{"formula": "K2TiSi6O15", "sg": "Cc", "xc": "r2SCAN shifted to the HSE06 gap", "direct optical absorption onset E_onset at 1 μm⁻¹ [eV]": 5.51, "calculated absorption onset relative to the band gap [eV]": 0.04, "direct optical absorption onset E_onset at 10 μm⁻¹ [eV]": 5.80, "coefficient of direct absorption for 589 nm light [per μm]": 0.00, "η_max of an ideal 0.5 μm thick solar cell (direct transitions only) [%]": 0.0}
{"formula": "Zr2Zn2Al", "sg": "P4/mbm, #127", "xc": "DFT (r2SCAN)", "450 nm reflectance [%]": 50, "550 nm reflectance [%]": 56, "633 nm reflectance [%]": 54, "650 nm reflectance [%]": 54}
{"formula": "Na2SiS3", "sg": "P2_1/c, #14", "xc": "hybrid DFT (HSE06)", "calculated Eg [eV]": 4.59}
{"formula": "Zr2Au2In", "sg": "P4/mbm, #127", "xc": "DFT (r2SCAN)", "stiffness matrix element C11 [GPa]": 196, "stiffness matrix element C12 [GPa]": 89.2, "stiffness matrix element C13 [GPa]": 125, "stiffness matrix element C33 [GPa]": 151, "stiffness matrix element C44 [GPa]": 64.3, "stiffness matrix element C66 [GPa]": 67.3}
{"formula": "Ca4IrGa", "sg": "C2/c", "xc": "DFT (r2SCAN)", "unscreened Drude plasma frequency ħω_p [eV]": 2.14, "lowest bare plasma energy over all polarisations [eV]": 1.96, "lowest bulk plasmon energy [eV]": 10.79, "−ε1/ε2 at 633 nm": 0.52, "solar-weighted absorptance of an optically thick sample [%]": 42, "visible light transmittance of a 10 nm film [%]": 40}
{"formula": "Ba6Sb2NSe", "sg": "P2_1/c, #14", "xc": "r2SCAN+rVV10", "DOS at the Fermi level (SOC included) [per eV per atom]": 0.38}
{"formula": "NbNiCu", "sg": "Imm2, #44", "xc": "DFT (r2SCAN)", "ε2^inter(3 eV)": 21, "ε2^inter(5 eV)": 10}
{"formula": "MgCd2PuO6", "sg": "R3, #146", "xc": "DFT (r2SCAN)", "calculated Eg [eV]": 0.93}
{"formula": "TlCaBr3", "sg": "Cmcm", "xc": "r2SCAN+rVV10", "hole effective mass along the a axis [mₑ]": 2.0, "hole eff. mass (b direction) [mₑ]": 2.6, "c-axis hole effective mass [mₑ]": 3.0}
{"formula": "Nb4CoGa", "sg": "P4/mcc", "xc": "DFT (r2SCAN)", "ε2^inter(3 eV)": 18, "ε2^inter(5 eV)": 11}
{"formula": "YScW2N6", "sg": "C2/c, #15", "xc": "r2SCAN + SOC", "spin splitting of the valence band [meV]": 0.00, "spin-splitting parameter α of the valence band [eV Å]": 0.00, "CB spin splitting [meV]": 0.00, "k-linear conduction-band spin-splitting coefficient [eV Å]": 0.00}
{"formula": "Sr8Zn2In", "sg": "C2/m, #12", "xc": "DFT (r2SCAN)", "on-site magnetic moment m_Zn [μB]": 0.26, "on-site magnetic moment m_In [μB]": 0.15}
{"formula": "HfTiN", "sg": "P3m1", "xc": "DFT (r2SCAN)", "bulk modulus B [GPa]": 174}
{"formula": "Sc4InS2", "sg": "Cmcm", "xc": "DFT (r2SCAN)", "magnitude of the S quadrupole coupling constant [MHz]": 1.57, "highest-frequency S NQR line [MHz]": 0.855}
{"formula": "InGa2MoO6", "sg": "C2/c", "xc": "hybrid DFT (HSE06)", "calculated lowest direct bandgap [eV]": 1.90}
{"formula": "indium monofluoride", "sg": "Pnma, #62", "xc": "r2SCAN+rVV10", "average partial charge on indium by Bader partitioning [e]": 0.82, "average partial charge on fluorine by Bader partitioning [e]": -0.82}